Within transition-state theory on rev-vdW-DF2//r²SCAN+rVV10 (no better than guessing on published processes), the initial uptake of bis(ethylcyclopentadienyl)ruthenium with no inhibitor on TiN(111), with a full layer of NH in the places of the next N versus methylated amorphous SiO2 (a model of SiOCH), with 2.8 Si-CH3 and 1.4 OH per nm² (precursor at 10 Pa) (remark: this method missed its lab check on sticking probabilities; first steps on ideal surfaces, not a film's selectivity; one patch of a glass that a learned potential made; the slab may have a lower form; this approach missed its lab check on selectivity; uptake on NH-covered TiN may be too low; uptake on SiOCH may be too high) is found to have a log10 of the uptake rate on NH-covered TiN over that on SiOCH (250 °C) of -7.3 and a log10 of the uptake rate on NH-covered TiN over that on SiOCH (350 °C) of -6.6.